First-principles data

Task: estimate the transition-state theory on rev-vdW-DF2//r2SCAN+rVV10 (no better than guessing on published processes) result for the initial uptake of dicarbonyl(cyclopentadienyl)(ethyl)ruthenium with no inhibitor on bare Ru(0001) versus AlN(0001), with NH2 on three in four of the top Al atoms and NH3 on the rest (precursor at 10 Pa) (remark: this method missed its lab check on sticking probabilities; first steps on ideal surfaces, not a film's selectivity; this approach missed its lab check on selectivity; uptake on AlN may be too low; uptake on Ru(0001) may be too high).
Answer: log10 of the uptake rate ratio of Ru(0001) to AlN at 150 °C 24.6, log10 of the uptake rate ratio of Ru(0001) to AlN at 250 °C 20.7 and log10 of the uptake rate ratio of Ru(0001) to AlN at 350 °C 18.0